| compound | system | method | result |
|---|---|---|---|
| CH₃OH adsorbed on Si-terminated TiSi₂(111) (Strukturbericht C54) | - | rev-vdW-DF2 | shortest interfacial O–Ti bond, adsorbate O to surface Ti 2.36 angstrom; d_C–H of the adsorbed species 1.10 angstrom; d_C–O of the adsorbed species 1.45 angstrom; d_O–H of the adsorbed species 0.98 angstrom |
| HCHO adsorbed on bare TiN(100) | coverage 0.86 per nm², intact | rev-vdW-DF2 | closest bonding distance of adsorbate O to surface Ti 1.83 angstrom |